Computed values

Σ11 (113) [1-10] symmetric tilt boundary of face-centered cubic iridium by RPBE (remark: not checked against measurements) → work of separation per unit area 4.70 J m⁻²
the gas-phase ion-pair formation e⁻ + SiF2(NH3) → SiF(NH3)⁺ + F⁻ + e⁻ by PBE0-D3(BJ)//ωB97X-D3(BJ) (remark: not checked against measurements) → 0 K thermochemical threshold energy 9.11 eV
copper(243) surface [Fm-3m, cubic], miscut from (111), without reconstruction by LDA on rescaled PBEsol geometries (remark: not checked against measurements) → WF 4.86 eV; vs experiment: Cu (Fm-3m): work function 4.47 eV
Si(111) with singly terminated top-layer atoms (5.2 per nm² carrying Cl instead of H, any others keeping H), recoil ejection of SiCl from the surface, SiCl with 3 Si-Si bonds to the surface given a translational kick straight out along the normal, its Si starting 2.07 Å under the highest atom, in a 1.15 nm² cell at 0 K by PBEsol on r2SCAN geometries (remark: the same calculation in r2SCAN missed its lab check on differences between elements' cohesive energies) → frozen-geometry removal energy E<sub>rem</sub> of neutral SiCl 6.03 eV
gas-phase reaction CH3CH2OH + cyclo[NHSiH2NHSiH2] → CH3CH2OSiH2NHSiH2NH2, second reactant: a molecular model of a silazane ring of two Si; surface modeled: silicon nitride by transition-state theory with Eckart tunneling on ωB97M-V//ωB97X-D3(BJ) (remark: not checked against measurements; a structure keeps a stray imaginary mode) → decadic logarithm of the fraction of reactive collisions in the infinite-pressure limit at 100 °C -10.5, decadic logarithm of the fraction of reactive collisions in the infinite-pressure limit at 200 °C -9.6, decadic logarithm of the fraction of reactive collisions in the infinite-pressure limit at 300 °C -9.0, decadic logarithm of the fraction of reactive collisions in the infinite-pressure limit at 400 °C -8.5
a-SiO<sub>2</sub> surface terminated by OH (4.1 nm⁻²), with Ru(PhEt)(Et-chd) anchored through Ru to the O of a surface O-H group whose H has moved to the Et-chd ligand, H2 adsorbed, in-plane cell area 1.45 nm², pressure of the gas 10 Pa by transition-state theory on optB88-vdW//r2SCAN+rVV10 (remark: not checked against measurements; one patch of a glass that a learned potential made; the precursor's own reaction is doubtful; the slab has a lower form) → log10(θ) at adsorption-desorption equilibrium for the intact molecule, 250 °C, reactions ignored -7.7
Y/Nb co-substituted Hf<sub>0.5</sub>Zr<sub>0.5</sub>O<sub>2</sub> (monoclinic, P21/c) with cation fractions of 12.5% and 12.5%, respectively, no applied stress, one SQS realization with cell contents Hf<sub>12</sub>Zr<sub>12</sub>Y<sub>4</sub>Nb<sub>4</sub>O<sub>64</sub> by r2SCAN+rVV10 → β angle 99.1 deg, cell volume normalized per cation site 34.90 Å^3
surface-fluorinated wurtzite ZnO(10-10), θ(F) = 11.9 nm⁻², reaction Zn(CH3COO)* + F* → Zn vacancy + ZnF(CH3COO)(g) at a top Zn atom (originally bonded to 4 F and 1 O), 1.34 nm^2 surface supercell by rev-vdW-DF2//r2SCAN+rVV10 (remark: not checked against measurements; the surface is metastable, as it has a lower form) → energy required for desorption of the etch product 2.36 eV
Si–O bond-breaking reaction in the etching of SiO<sub>2</sub> by aqueous OH⁻ with N(CH<sub>3</sub>)<sub>4</sub>⁺, modeled by the SiF<sub>3</sub>-OSi(OH)<sub>3</sub> cluster, 3 extra explicit H2O, [preassociated etchant] = 1 M, associative mechanism by ωB97M-V/C-PCM//B3LYP-D4 (remark: this method missed its lab check) → Gibbs free energy of the third intermediate (adduct) relative to the separated reactants at 25 °C -47.3 kJ/mol, Gibbs free energy of the product complex relative to the separated reactants at 25 °C -97.0 kJ/mol
amorphous In-Ga oxide (In:Ga = 3:1), O atom (bonded to 4 In at 2.10 to 2.21 Å), defect-free, quenched sample 2 by HSE06 on r2SCAN geometries (remark: such values missed their lab check; a learned potential made the glass) → ¹⁷O quadrupole coupling C_Q (eQV_zz/h) 1.54 MHz
reaction ScCp2Cl* + H* → ScCpCl* + CpH* on Sc/Si-terminated ScSi(010) (axes c < a < b) by harmonic transition-state theory on RPBE//rev-vdW-DF2 (remark: the saddle is only one stage's, and another may be higher; DFT didn't follow the whole path) → log10 of the forward rate constant in s⁻¹ at 200 °C, per site at unit coverages -1.3, log10 of the forward rate constant in s⁻¹ at 300 °C, per site at unit coverages 1.3, log10 of the forward rate constant in s⁻¹ at 400 °C, per site at unit coverages 3.0
[Sn(NH<sub>3</sub>)(H<sub>2</sub>O)<sub>5</sub>]²⁺ complex in water, distorted pentagonal pyramidal, singlet by ωB97M-V/SMD//B3LYP-D4 with no outer waters → Sn charge in Knizia's intrinsic atomic orbital scheme 1.16 e, intrinsic atomic orbital charge on the ammonia ligand 0.28 e, average intrinsic atomic orbital (IAO) charge per coordinated water molecule 0.11 e, maximum hydrogen IAO charge 0.427 e
the gas-phase dissociative electron attachment e⁻ + MoO2(OMe) → MoO(OMe) + O⁻ by B2GP-PLYP-D3(BJ)//ωB97X-D3(BJ) (remark: not checked against measurements) → 0 K thermochemical threshold energy 5.17 eV
gas-phase reaction TiCp2(NEtMe)2 → TiCp2(NEtMe) + NEtMe by ωB97M-V//PBE0-D3(BJ) (remark: not checked against measurements) → enthalpy of bond dissociation at 298 K 164.2 kJ/mol, Gibbs energy change on reaction at 298 K and 1 bar 96 kJ/mol, Gibbs energy change on reaction at 500 K and 1 bar 50 kJ/mol, Gibbs energy change on reaction at 700 K and 1 bar 6 kJ/mol
clean AlN(10-10), reaction Mg (adatom) + Al (top layer) → Mg (top layer) + Al (adatom) (incorporation of an adatom), 1.23 nm² cell by HSE06-D3(BJ)//r2SCAN+rVV10 (remark: not checked against measurements) → incorporation energy ΔE (exothermic negative) 0.15 eV
GeO<sub>2</sub> (anatase), relaxed to zero stress, I41/amd symmetry, referred to the ideal anatase cell with a ≤ b by DFT-PBEsol (remark: the same calculation in r2SCAN+rVV10 missed its lab check) → ω<sub>soft</sub> (E ∥ a) 298 cm⁻¹, soft-mode frequency (E ∥ b) 298 cm⁻¹, soft-mode frequency ω<sub>s</sub> in the c direction 507 cm⁻¹, soft-mode fraction of the ionic dielectric tensor component ε<sub>ion</sub>,aa 0.70, Δε<sub>soft</sub>/ε<sub>ion</sub> along b 0.70, relative contribution of the soft mode to the lattice dielectric constant along c 1